Computed values

Q: What does r2SCAN + one-dimensional multiphonon theory with HSE06 coupling give for an Al substitutional on Hf paired with H at an interstitial site in baddeleyite-type hafnium dioxide (net spin 1 μB at charge -1 and 0 μB at charge -2, in a metastable form at charge -1) (remark: one charge is never the lowest (negative U); it has rearranged away from the named sites; one vibration describes it poorly; the host also self-traps holes; from an extrapolated curve; other routes probably dominate; near or past the s-wave limit, so it only shows fast capture; depends on where the coupling is taken; such values missed their lab check badly, and real capture can be far faster)?
A: The direct multiphonon capture cross-section at 300 K (hole capture at charge -2) is 3.2e-14 cm².